Cs2SnGeBr6 (P4/mmm), +0.75% shear strain between [100] and [001] by MACE-MPA-0 (machine-learned potential) -> ΔE vs. the undeformed cell 0.051 meV/atom, shear stress 0.058 GPa
CrMoCN (P3m1) by DFT (PBEsol) -> total density of states (TDOS) at E_F 0.739 states/eV per atom, ⟨v_F⟩ 2.189 10⁵ m/s, spin polarization around the Fermi energy 49.58 %, maximum local spin moment 0.730 μ_B
Li5Co9As7 (P-6) by DFT (PBE) -> maximum local spin moment 0.010 μ_B
ordered AlSe0.5S0.5 (R3m), R3m ordering, 33% unlike pairs by PBE+D3(BJ) -> volume 22.9 Å³/atom